Calculated properties

- Ir2RuFe6Ni3 (space group Cmmm): DFT-PBEsol (remark: doubtful: the cell and its end members may not have kept one structure) mixing enthalpy with respect to P4/mmm RuFe2Ni and P4/mmm IrFe2Ni -2.496 meV atom⁻¹
- IrRu2Fe6Ni3 (space group Cmmm): DFT-PBE (remark: doubtful: it includes the strain energy of another functional's geometry) mixing enthalpy with respect to P4/mmm RuFe2Ni and P4/mmm IrFe2Ni 2.700 meV atom⁻¹